DFT results

- gas-phase reaction RuCl4 → RuCl3 + Cl: CCSD(T)//PBE0-D3(BJ) (remark: not checked against measurements; a ground state's spin is unsure; the program warned about an electronic state) ΔrH(298 K) 246.8 kJ mol⁻¹